Computed values

Compound, Symmetry, Functional, Remark, ω_max(Γ) [cm⁻¹]
rhombohedral Li3AuCl4, R3m, DFT-LDA, without LO-TO splitting, 471